First-principles data

| formula | space group | case | method | remark | formation energy [eV] |
|---|---|---|---|---|---|
| GeSiCSn | #156 | neutral silicon on the germanium site (Si_Ge), 36-site supercell, all Δμ = 0 relative to the elemental phases | DFT-PBEsol | doubtful: it includes the strain energy of another functional's geometry | -0.03 |
| InGa2Al3N6 | #156 | neutral gallium vacancy (V_Ga) (site 1 of 2), 36-site supercell, all Δμ = 0 relative to the elemental phases | DFT-PBEsol | - | 7.07 |
| Mg5ZnS6 | Cmmm | neutral Mg vacancy (site 3 of 3), 24-atom cell, from the pure elements | DFT-PBEsol | - | 5.10 |
| Cd6S3Se2Te | #156 | neutral cadmium vacancy (V_Cd) (site 1 of 6), 36-site supercell, all Δμ = 0 relative to the elemental phases | WC | doubtful: it includes the strain energy of another functional's geometry | 3.77 |
| demicheleite-(I) (BiSI) | Pnma | neutral I vacancy, 24-atom cell, from the pure elements | DFT-PBE | doubtful: it includes the strain energy of another functional's geometry | 1.81 |
| ordered Ge1.5Si1.5N4 | #174 | neutral silicon on the germanium site (Si_Ge), 28-site supercell, all Δμ = 0 relative to the elemental phases | DFT-PBEsol | - | -2.45 |
| SnGe4Si | #156 | neutral germanium on the silicon site (Ge_Si), 24-site supercell, all Δμ = 0 relative to the elemental phases | DFT-PBEsol | - | -0.13 |
| IrPtNiAl3 | #99 | neutral aluminum vacancy (V_Al) (next to 6 Al, 4 Ir and 4 Ni), 24-site supercell, all Δμ = 0 relative to the elemental phases | PET-OMat-S (machine-learned potential) | - | 2.40 |
| aluminum (Al) | #225 | neutral native aluminum interstitial (Al_i), 36-site supercell, all Δμ = 0 relative to the elemental phases | AM05 | doubtful: it includes the strain energy of another functional's geometry | 3.24 |
| Al7P3As2Sb2 | R3m | neutral Sb vacancy (site 1 of 2), 56-atom cell, from the pure elements | SCAN | doubtful: it includes the strain energy of another functional's geometry | 3.02 |
| ordered In0.75Ga0.25P0.25As0.75 | #25 | neutral arsenic on the indium site (As_In) (site 1 of 3), 32-site supercell, all Δμ = 0 relative to the elemental phases | DFT-PBE | doubtful: it includes the strain energy of another functional's geometry | 1.71 |
| TiNi5 | #216 | neutral nickel on the titanium site (Ni_Ti), supercell size: 24 atoms, chemical potential limit: Ni-rich | WC | doubtful: it includes the strain energy of another functional's geometry | 1.56 |
| Ba2SrTi3O9 | #25 | neutral oxygen vacancy (V_O) (site 5 of 6), 30-site supercell, all Δμ = 0 relative to the elemental phases | DFT-PBE | - | 5.43 |
| HfZrGe2O8 | I-4 | neutral H interstitial, 24-atom cell, from the pure elements | DFT-PBEsol | - | 2.43 |
| ordered CoGe0.25Si0.75 | #146 | neutral cobalt vacancy (V_Co) (next to 6 Co, 1 Ge and 6 Si), 32-site supercell, all Δμ = 0 relative to the elemental phases | DFT-PBE | - | 1.38 |
| θ-TaN | P-6m2 | neutral H interstitial, 36-atom cell, N-rich | DFT-PBEsol | doubtful: it includes the strain energy of another functional's geometry | 0.71 |